Calculated properties

Task: estimate the HSE06 on r²SCAN geometries result for a Ga atom (neighbours O at 1.80, 1.83, 1.85 and 1.86 Å; nearest metal Ga at 2.99 Å; 3.25 Å from the defect) at an O vacancy (charge +1; the missing O was bonded to 3 Ga; nearest metals Ga at 1.9 Å, Ga at 2.2 Å, Ga at 2.3 Å, Ga at 3.3 Å and Ga at 3.4 Å) in amorphous Ga2O3 (remark: not checked against measurements; a learned potential made the glass; this method's Ga and In couplings were 30 to 70% too small in two measured radicals; the isotropic part lacks core polarization; this form is never the stable one in HSE06).
Answer: isotropic ⁶⁹Ga hyperfine coupling -15.8 MHz, principal ⁶⁹Ga hyperfine value (smallest in size) -14.7 MHz, principal ⁶⁹Ga hyperfine value (middle in size) -16.3 MHz and principal ⁶⁹Ga hyperfine value (largest in size) -16.5 MHz

Task: estimate the harmonic transition-state theory on optB88-vdW//rev-vdW-DF2 result for the reaction Mo((CH3)3CN)* → Mo(CH3C(CH2)(CH3)N)* + H* on Mo/N-terminated β-Mo2N(001) (remark: the same calculation in rev-vdW-DF2 missed its lab check on barriers).
Answer: log10 of the backward rate constant in s⁻¹ (300 °C, per site at unit coverages) 5.5

Q: What does HSE06 on r²SCAN geometries give for an O atom (neighbours Zn at 1.88 Å (which has 4 O), Zn at 1.92 Å (4 O), In at 2.11 Å (6 O); 3.79 Å from the defect) at an O vacancy holding one H (charge -1; as H on metal; the missing O was bonded to 2 In and 2 Zn; nearest metals Zn at 1.9 Å, In at 2.1 Å, In at 2.1 Å, Zn at 2.5 Å and In at 3.2 Å) in amorphous In-Ga-Zn-O (In:Ga:Zn = 5:1:6) (remark: such values missed their lab check; a learned potential made the glass; it may ionize in a larger cell; metals trap two of the electrons, and in HSE06 such forms are almost never as stable as charge +1)?
A: The quadrupole coupling C_Q of ¹⁷O is 4.12 MHz and the field-gradient asymmetry η is 0.12.

Task: estimate the rev-vdW-DF2 result for Al(C2H5)Cl2 adsorbed on θ-CuAl2(001) with Al termination (remark: this method missed its lab check on binding energies).
Answer: harmonic free energy of adsorption at 10 Pa (200 °C) -0.36 eV, harmonic free energy of adsorption at 10 Pa (300 °C) -0.09 eV and harmonic free energy of adsorption at 10 Pa (400 °C) 0.18 eV

Task: estimate the PBE0-D3(BJ) result for the gas-phase reaction [W(NMe2)5]2 → 2 W(NMe2)5 (remark: not checked against measurements; a ground state's spin is unsure; the dimer is a loose pair).
Answer: dissociation enthalpy at 298 K 34.4 kJ/mol and reaction entropy at 298 K and 1 bar 202 J/(mol K)

Q: What does r²SCAN-D4/SMD//B3LYP-D4 give for the aqueous oxidation of the Ge-H bond of GeH(SiH3)2-H (a cluster model of SiGe) by peracetic acid (3 further explicit waters, etchant at 1 mol/L, one-step oxidation) (remark: this method missed its lab check; B3LYP-D4 and ωB97M-V disagree, so the saddle may be misplaced; ωB97M-V's barriers for Ge and SiGe are far above those from measured etch rates)?
A: The Gibbs energy barrier at 25 °C (largest rise from the reactants or any minimum reached first) is 69.3 kJ/mol and the log10 of the Eyring rate per bond in s⁻¹ (25 °C, 1 mol/L of etchant) is 0.6.

Q: What does r²SCAN+rVV10 give for a top Zr atom (originally bonded to 6 F) carrying 2 C2H5 (the surface has 2 F fewer) on β-ZrF4 (-111) facet (lateral cell area of 1.80 nm²)?
A: The Bader charge of the Zr atom is 2.45 e, the total Bader charge of the ligands is -0.80 e, the outward displacement of the Zr atom is 0.10 Å, the length of the Zr atom's shortest bond to the surface is 2.14 Å and the number of the Zr atom's remaining bonds to the surface is 4.

Q: What does r²SCAN on r²SCAN+rVV10 geometries give for a C atom (in C2F3O2; bonded to 2 O and C) of reacted CF3COOH (split into C2F3O2 (on Hf) and H (on O)) on amorphous HfO2 bearing 6.7 OH groups per square nanometer (adsorption density 0.84 nm⁻²) (remark: one small patch, and a learned potential made the glass; other products may be lower; less sure, as electrons probably drifted into a level that the hole pulls down)?
A: The Bader charge of C (with the core hole, counting its charge) is 0.58 e and the adsorbate's gain of Bader electrons with the core hole (which overstates the charge transfer) is 0.25.

Task: estimate the rev-vdW-DF2 result for Al(CH3CH(CH2)CH3)(N(CH3)2) adsorbed on Al-terminated Al3Ta(110) (remark: this method missed its lab check).
Answer: formation energy (against Al(s), CH4(g), NH3(g) and H2(g)) 2.47 eV

Q: What does ωB97M-V/SMD//B3LYP-D4 with no outer waters give for the aqueous conversion of [Zn(C2H3O2)(OH)(H2O)3] (trigonal bipyramidal, singlet, ligand bound by 1 carboxyl O) to [Zn(C2H3O2)(OH)(H2O)2] (tetrahedral, singlet, ligand bound by 1 carboxyl O) (balanced by liquid water; ligand, in any protonation state: acetate) (remark: not checked against measurements)?
A: The standard Gibbs energy change at 25 °C is -7.3 kJ/mol.

Task: estimate the B3LYP-D4/C-PCM with no outer waters result for the dication [Bi(H2PO4)(H2O)7]²⁺ in water (square antiprismatic, singlet, ligand bound by 1 phosphoryl O, protonated at phosphoryl O ×2; ligand, in any protonation state: phosphate).
Answer: highest harmonic wavenumber 3827 cm-1

Task: estimate the HSE06-D3(BJ)//r²SCAN+rVV10 result for the etch step (*N)2SiF2 + HF(g) + MeOH(g) → (*N)SiF3 + *NH + CH3OH(g) (HF breaking the Si-N back bond, with MeOH as the proton's relay; once the site has reacted with 1 HF; the site also has a dative bond to *NH2) on β-Si3N4(0001) surface with 6.0 NH2 groups and 6.0 NH groups per nm² (periodic slab with a lateral area of 1.50 nm²) (remark: not checked against measurements; other bonds change too).
Answer: reaction energy (from the separated reactants to the separated products, at the best site found) -1.24 eV